First-principles data

Compound	Symmetry	Functional	Remark	ΔH<sub>f</sub> [eV atom⁻¹]
zinc germanium nitride (ZnGeN<sub>2</sub>)	P-6m2	r2SCAN+D3(BJ)	doubtful: it includes the strain energy of another functional's geometry	0.61
Zn<sub>3</sub>HgTe<sub>4</sub>	R3m	DFT-PBE	-	-0.37